When InGaS$_{2}$Te (space group No. 44) is calculated with PBEsol, the calculated smallest direct gap is 1.724 eV. When YAlN$_{2}$ (space group No. 115) is calculated with GW (G0W0 from PBE), the calculated smallest direct gap is 3.262 eV. When KH$_{2}$PO$_{3}$S (space group No. 8) (under biaxial strain of +3% in the (100) plane, other dimensions fixed) is calculated with PBEsol, the calculated smallest direct gap is 4.484 eV. When CuPt-ordered Ga$_{0.5}$Al$_{0.5}$As is calculated with GLLB-SC, the calculated smallest direct gap is 1.496 eV. We ran PBEsol on Be$_{2}$Zn$_{3}$S$_{3}$Se$_{2}$ (space group No. 160) and found that its calculated smallest direct gap is 2.007 eV. When InGa$_{2}$B$_{2}$P$_{5}$ (space group No. 119) is calculated with revTPSS, the calculated smallest direct gap is 0.462 eV. We ran r2SCAN on Hf2Zr3O10 (space group R-3m) and found that its calculated smallest direct gap is 4.163 eV. We ran HSE06@PBE on a sheet of W$_{2}$MoTe$_{2}$SSe$_{3}$ and found that its calculated smallest direct gap is 1.876 eV. When wurtzite MgO (space group No. 186) is calculated with PBEsol, the calculated smallest direct gap is 3.367 eV. Experiment gives MgO (Fm-3m) a band gap of 7.6 eV. When SnZrS4 (space group P3m1) is calculated with HSE06@PBE, the calculated smallest direct gap is 2.508 eV. We ran B3LYP on SnSi2Ge3 (space group P3m1) (+1% uniaxial strain along [0001]) and found that its calculated smallest direct gap is 1.094 eV. We ran PBE on hydrophilite (CaCl$_{2}$) (-1.2% (010) biaxial strain) (remark: doubtful: the cell may not be fully relaxed) and found that its calculated smallest direct gap is 5.352 eV. In experiments on unstrained CaCl2 (Pnnm), the band gap is 10.5 eV (single crystal, XPS and quantum yield).